formula, theory, remark, work of separation per unit area [J/m^2]
tetragonal WB(001)/tetragonal HfO2(001) interface, r²SCAN+rVV10, this method failed a lab check: work of separation, 2.10